## NaBaYCl6 (P-31c, No. 163)
r2SCAN+rVV10 results
electric field gradient V_zz at Na: 0.06 ×10²¹ V/m²
asymmetry parameter of the electric field gradient at Na: 0.00
absolute value of the nuclear quadrupole coupling constant of sodium: 0.151 MHz
highest nuclear quadrupole resonance frequency of sodium: 0.076 MHz
electric field gradient V_zz at Ba: 0.38 ×10²¹ V/m²
asymmetry parameter of the electric field gradient at Ba: 0.00

## BaYS2 (R3m, No. 160)
r2SCAN+rVV10 results
CIELAB lightness: 34
a* value: 28
b*: -7
CIELAB chroma C*: 29